TiIrO4 in Cmmm, neutral N interstitial, 24-atom supercell / PBEsol / D(E) averaged from about 0.4 eV below to about 0.4 eV above EF: 0.334 states/eV per atom
Bi3Se4 in R-3m / r2SCAN+rVV10 / D(E) averaged from about 0.4 eV below to about 0.4 eV above EF: 0.332 states/eV per atom
CuFe5Se6 in P-3m1 / PBE / D(E) averaged from about 0.4 eV below to about 0.4 eV above EF: 0.913 states/eV per atom / spin polarization near the Fermi level: -15.29 % / largest atomic spin magnetic moment: 2.019 Bohr magnetons
Sc2BC2 in I4/mmm, neutral B-on-C antisite defect, biaxially strained by -0.75% in the (001) plane, cell of 25 atoms / PBEsol / D(E) averaged from about 0.4 eV below to about 0.4 eV above EF: 0.365 states/eV per atom
TiNbGe4 in F222 / r2SCAN / D(E) averaged from about 0.4 eV below to about 0.4 eV above EF: 0.327 states/eV per atom
zirconium trichloride in P63/mcm, Hf-on-Zr substitution, doped with 25% hafnium / LAK / D(E) averaged from about 0.4 eV below to about 0.4 eV above EF: 0.225 states/eV per atom
ordered CrW0.5Mo0.5N2 in P3m1 / TPSS / D(E) averaged from about 0.4 eV below to about 0.4 eV above EF: 0.586 states/eV per atom
C15 TaV2 in Fd-3m, Ti-on-Ta substitution, 1 in every 8 substituted / PBE (remark: doubtful) / D(E) averaged from about 0.4 eV below to about 0.4 eV above EF: 1.112 states/eV per atom
Cu2Sb in P4/nmm, Mg substituting for Cu (12-fold site), 1 in 16 / PBEsol / D(E) averaged from about 0.4 eV below to about 0.4 eV above EF: 0.295 states/eV per atom
ScNbB4 in Pmmm, C-on-B substitution (site 2 of 2), 1 in every 16 substituted / PBEsol / D(E) averaged from about 0.4 eV below to about 0.4 eV above EF: 0.168 states/eV per atom
ordered Si0.5Sn0.5 in P3m1 / PBEsol / D(E) averaged from about 0.4 eV below to about 0.4 eV above EF: 0.122 states/eV per atom
Ta3Nb3C2N in P3 / PBEsol / D(E) averaged from about 0.4 eV below to about 0.4 eV above EF: 0.361 states/eV per atom / TaNbN–TaNbC mixing energy (P31m endmembers as reference): -14.18 meV/atom
ordered Sn0.5Si1.5GeC in P3m1 / GFN1-xTB (tight binding) / D(E) averaged from about 0.4 eV below to about 0.4 eV above EF: 0.129 states/eV per atom
WIrO6 in P4/mmm / PBEsol / D(E) averaged from about 0.4 eV below to about 0.4 eV above EF: 0.391 states/eV per atom
rock-salt TiN in Fm-3m, P substituting for N, 1 in 16 / PBE / D(E) averaged from about 0.4 eV below to about 0.4 eV above EF: 0.429 states/eV per atom
CdI2-type iron(II) iodide, neutral I monovacancy, 24-atom supercell / r2SCAN+rVV10 / D(E) averaged from about 0.4 eV below to about 0.4 eV above EF: 0.548 states/eV per atom / spin polarization near the Fermi level: -39.61 % / total spin magnetic moment of the cell: 0.760 Bohr magnetons / largest atomic spin magnetic moment: 3.481 Bohr magnetons